Within PET-MAD-S 1.6 (machine-learned potential), Ni6 Sb1 Te2 [I4mm] ((110) biaxial strain, ε∥ = +2%, ε⊥ = 0) is found to have an energy relative to the unstrained cell of 8.828 meV/atom and a mean in-plane stress, positive in tension of 4.407 GPa.
Within SevenNet-0 (machine-learned potential), As1 Sb6 Si1 Zr10 [P-31m] (uniaxial strain ε = +1% along [0001]) is found to have an energy relative to the unstrained cell of 0.461 meV/atom and a uniaxial stress, positive in tension of 0.660 GPa.
Within MACE-MPA-0+D3(BJ) (machine-learned potential), cubic K2SnBr6 [Fm-3m] (-0.75% biaxial strain in the (001) plane) is found to have an energy relative to the unstrained cell of 0.180 meV/atom and a mean in-plane stress, positive in tension of -0.129 GPa.
Within MEAM (force field), Co3 Pd1 [Imm2] (uniaxial strain ε = -2% along [100]) is found to have an energy relative to the unstrained cell of 4.822 meV/atom and a uniaxial stress, positive in tension of -6.366 GPa.